optB88-vdW predicts that a (112̄0)-oriented surface of hexagonal HfCu₂ (P6/mmm) (film thickness 8.4 Å) (remark: doubtful) has an average DOS within approximately ±0.2 eV of the Fermi level of 0.796 states/eV per atom.

DFT-r2SCAN gives MgScGa (P-62m) an average DOS within approximately ±0.2 eV of the Fermi level of 0.217 states/eV per atom.

DFT-PBEsol gives NbW2Mo (F-43m) an average DOS within approximately ±0.2 eV of the Fermi level of 0.440 states/eV per atom, a ⟨vF⟩ of 7.581 10⁵ m/s, a G_VRH of 125.5 GPa, a modulus of elasticity (Hill average) of 327.3 GPa, a single-crystal elastic constant C11 of 487.2 GPa and a single-crystal elastic constant C12 of 173.7 GPa.

DFT-r2SCAN gives a (110)-oriented surface of cubic TiCrMnAl (F4̄3m) (film thickness 4.2 Å) (remark: doubtful) an average DOS within approximately ±0.2 eV of the Fermi level of 0.641 states/eV per atom, an electron spin polarization in an energy window around EF of -18.81 % and a highest spin moment of any atom of 3.481 Bohr magnetons.

DFT-HSE06 predicts that a (112̄0)-oriented surface of trigonal K₂AlF₆ (P3̄m1) (film thickness 11.2 Å) (remark: doubtful: a missing or small moment may come from starting with too little spin, or none) has an average DOS within approximately ±0.2 eV of the Fermi level of 0.459 states/eV per atom.

DFT-PBEsol predicts that a (0001) slab of Mn₂Ga₂Sn (film thickness ~15 Å, plane indexed on the ordered lattice, Pb replacing the outermost Ga atoms) has an average DOS within approximately ±0.2 eV of the Fermi level of 0.721 states/eV per atom, an electron spin polarization in an energy window around EF of -28.42 % and a highest spin moment of any atom of 2.570 Bohr magnetons.

r²SCAN+rVV10 predicts that a (110)-oriented surface of tetragonal MgSc₂Fe (P4/mmm) (film thickness 4.4 Å) has an average DOS within approximately ±0.2 eV of the Fermi level of 1.208 states/eV per atom, an electron spin polarization in an energy window around EF of -36.73 % and a highest spin moment of any atom of 2.498 Bohr magnetons.

DFT (LDA) gives TiGa (I41/amd) an average DOS within approximately ±0.2 eV of the Fermi level of 0.772 states/eV per atom.

DFT-PBEsol gives a (110)-oriented surface of tetragonal RuFe₂Al₃ (P4/mmm) (film thickness 8.2 Å) an average DOS within approximately ±0.2 eV of the Fermi level of 0.861 states/eV per atom, an electron spin polarization in an energy window around EF of -49.00 % and a highest spin moment of any atom of 2.087 Bohr magnetons.

HISS predicts that a (112̄0)-oriented surface of trigonal HfZrC (P3m1) (film thickness 8.2 Å) has an average DOS within approximately ±0.2 eV of the Fermi level of 0.538 states/eV per atom.

DFT-PBEsol gives the (001) surface of Sc2N (I41/amd) (11.8 Å film) an average DOS within approximately ±0.2 eV of the Fermi level of 0.967 states/eV per atom.

DFT-r2SCAN predicts that a (110)-oriented surface of tetragonal TaIr₈ (I4/mmm) (film thickness 11.6 Å) has an average DOS within approximately ±0.2 eV of the Fermi level of 1.100 states/eV per atom.